First-principles data

GGA-PBEsol predicts that the Mg-Ca compound Mg₃Ca [Fm3̄m, no. 225] has a Voigt–Reuss–Hill shear modulus of 17.30 GPa, an isotropic Young's modulus in the Voigt–Reuss–Hill (VRH) scheme of 43.90 GPa, a second-order elastic constant C11 of 41.24 GPa, a second-order elastic constant C12 of 26.89 GPa, a second-order elastic constant C44 of 30.75 GPa and a Poisson's ratio from the Hill-averaged bulk and shear moduli of 0.269. PET-OMAD-S (machine-learned potential) predicts that the copper indium scandium oxide Cu₂InScO₄ [P2/m, no. 10] has a Voigt–Reuss–Hill shear modulus of 39.31 GPa, an isotropic Young's modulus in the Voigt–Reuss–Hill (VRH) scheme of 107.7 GPa, a Poisson's ratio from the Hill-averaged bulk and shear moduli of 0.370, a polycrystalline P-wave velocity of 5.861 km s⁻¹, a shear sound speed (polycrystalline) of 2.663 km s⁻¹ and a Θ_D (elastic) of 378.8 K. GGA-PBEsol gives the sodium magnesium indium sulfide NaMg₂InS₄ [I4̄2m, no. 121] a Voigt–Reuss–Hill shear modulus of 13.12 GPa, an isotropic Young's modulus in the Voigt–Reuss–Hill (VRH) scheme of 36.01 GPa, a second-order elastic constant C11 of 63.23 GPa, a second-order elastic constant C12 of 40.56 GPa, a second-order elastic constant C13 of 43.19 GPa and a second-order elastic constant C33 of 48.10 GPa. PET-MAD-S 1.6 (machine-learned potential) predicts that magnesium silicon arsenide (MgSiAs₂) [Cm, no. 8] has a Voigt–Reuss–Hill shear modulus of 28.94 GPa, an isotropic Young's modulus in the Voigt–Reuss–Hill (VRH) scheme of 74.31 GPa, a Poisson's ratio from the Hill-averaged bulk and shear moduli of 0.284, a polycrystalline P-wave velocity of 5.193 km s⁻¹, a shear sound speed (polycrystalline) of 2.854 km s⁻¹ and a Θ_D (elastic) of 330.1 K. SevenNet-0 (machine-learned potential) predicts that the Ta-Pt compound TaPt₈ [I4/mmm, no. 139] has a Voigt–Reuss–Hill shear modulus of 39.79 GPa, an isotropic Young's modulus in the Voigt–Reuss–Hill (VRH) scheme of 113.0 GPa, a second-order elastic constant C11 of 291.0 GPa, a second-order elastic constant C12 of 206.7 GPa, a second-order elastic constant C13 of 213.6 GPa and a second-order elastic constant C33 of 265.6 GPa. MACE-MPA-0 (machine-learned potential) predicts that ordered CdS₀.₄Se₀.₂Te₀.₄ [C2/m, no. 12] has a Voigt–Reuss–Hill shear modulus of 18.40 GPa, an isotropic Young's modulus in the Voigt–Reuss–Hill (VRH) scheme of 47.95 GPa, a Poisson's ratio from the Hill-averaged bulk and shear moduli of 0.303, a polycrystalline P-wave velocity of 3.186 km s⁻¹, a shear sound speed (polycrystalline) of 1.693 km s⁻¹ and a Θ_D (elastic) of 193.0 K. MACE-MPA-0 (machine-learned potential) predicts that the Ta-Nb-Ru-Pt compound TaNb₂Ru₆Pt₃ [C2/m, no. 12] has a Voigt–Reuss–Hill shear modulus of 146.2 GPa, an isotropic Young's modulus in the Voigt–Reuss–Hill (VRH) scheme of 375.5 GPa, a highest zone-center phonon frequency of the computed cell of 211.3 cm^-1, a NbRu₂Pt–TaRu₂Pt mixing energy (P4/mmm endmembers as reference) of -1.297 meV atom⁻¹, a Poisson's ratio from the Hill-averaged bulk and shear moduli of 0.284 and a polycrystalline P-wave velocity of 5.850 km s⁻¹. MACE-MPA-0 (machine-learned potential) predicts that ZrHfGeN [P6̄m2, no. 187] has a Voigt–Reuss–Hill shear modulus of 68.88 GPa, an isotropic Young's modulus in the Voigt–Reuss–Hill (VRH) scheme of 181.7 GPa, a second-order elastic constant C11 of 240.1 GPa, a second-order elastic constant C12 of 124.5 GPa, a second-order elastic constant C13 of 135.4 GPa and a second-order elastic constant C33 of 232.5 GPa.